Calculated properties

Ca2AgAu (Pmc21) was studied in DFT (r2SCAN), where its interband ε2 at 3 eV equals 4.3 and its interband ε2 at 5 eV equals 3.9.

Mn6FeRu (Cmmm, no. 65) was studied in DFT (r2SCAN), where its mean Mn Bader volume equals 12.7 Å^3, its mean Fe Bader volume equals 14.2 Å^3 and its mean Ru Bader volume equals 18.6 Å^3.

B2 ScAl was studied in DFT (r2SCAN), where its interband ε2 at 0.5 eV equals 7.3, its interband ε2 at 0.75 eV equals 12, its interband ε2 at 1 eV equals 16, its interband ε2 at 1.25 eV equals 22, its interband ε2 at 1.5 eV equals 36 and its interband ε2 at 2 eV equals 31.

Y3Sc2Sb3 (P63/mcm, no. 193) was studied in r²SCAN+rVV10, where its mean atomic volume equals 25 Å3/atom.

Y6Al2Sn (Immm, no. 71) was studied in DFT (r2SCAN), where its magnitude of ms(Y) with SOC equals 0.18 μB.

Within r²SCAN+U+rVV10 shifted to the HSE06 gap, Cs3Fe2Br9 (P63/mmc) is found to have a computed offset of the absorption onset above the band gap of 0.07 eV, a direct-transition absorption onset at α = 10 × 10⁴ cm⁻¹ of 2.75 eV, an α_dir(589 nm) of 0.00 per μm and a theoretical maximum power conversion efficiency of a 0.5 μm thick solar cell from direct absorption of 10.3 %.

SrMgAgAu (R3m, no. 160) was studied in DFT (r2SCAN), where its formation energy equals -0.5 eV/atom.

Mg5Ga2Sn (I4/mcm) was studied in DFT (r2SCAN), where its interband ε2 at 3 eV equals 14 and its interband ε2 at 5 eV equals 2.8.

K2CaCuBr5 (Cmc21, no. 36) was studied in r²SCAN+rVV10, where its electron density-of-states effective mass equals 0.35 m₀, its effective density of states in the conduction band at 300 K equals 5.2e+18 cm⁻³, its energy difference between the first and second conduction bands equals 0.23 eV, its effective mass of a hole (m*h) equals 2.7 m₀, its density of states effective mass of holes equals 5.6 m₀ and its effective valence band density of states (300 K) equals 3.3e+20 cm⁻³.

ScIn2Ga (P4/mmm) was studied in DFT (r2SCAN), where its mean Sc Bader volume equals 12.7 Å^3, its mean In Bader volume equals 24.1 Å^3 and its mean Ga Bader volume equals 22.4 Å^3.

MgXe2 (P4/nmm, no. 129) was studied in r²SCAN+rVV10, where its CIE L* equals 80, its CIELAB a* equals -4, its b* value equals 13 and its CIELAB chroma equals 13.

Ti2Ta4V (P-1, no. 2) was studied in DFT (r2SCAN), where its mean Ti Bader volume equals 12.3 Å^3, its mean Ta Bader volume equals 20.5 Å^3 and its mean V Bader volume equals 14.4 Å^3.

Within r²SCAN+U, MnNb3(PO4)6 (P1, no. 1) is found to have a m*h (12° off [101]) of 4.2 m₀ and a m*h (12° off [110]) of 5.2 m₀.

TlRhUS3 (Cmcm) was studied in DFT (r2SCAN), where its first-neighbor distance r(Rh–S) equals 2.33 Å, its first-neighbor distance r(U–S) equals 2.67 Å and its first-neighbor distance r(Tl–S) equals 3.34 Å.

Within DFT (r2SCAN), Ba5CaAu4 (C2/m, no. 12) is found to have a N_5d(EF) of Ba in states/(eV·Ba atom) of 0.77, a N_3d(EF) of Ca in states/(eV·Ca atom) of 0.30 and a N_5d(EF) of Au in states/(eV·Au atom) of 0.023.

LaWN3 (C2/c) was studied in DFT (r2SCAN), where its mean atomic volume equals 17 Å3/atom.